L12 Fe3Ge, (111) slab
functional: r2SCAN meta-GGA
WF: 4.65 eV

MoPt3Si4 [Pnma], (210) slab
functional: r2SCAN meta-GGA
WF: 5.02 eV

Ge2Ta3 [P4/mbm], (221) slab
functional: r2SCAN meta-GGA
WF: 4.30 eV

GeHfV [I4/mmm], (001) slab
functional: r2SCAN meta-GGA
WF: 3.14 eV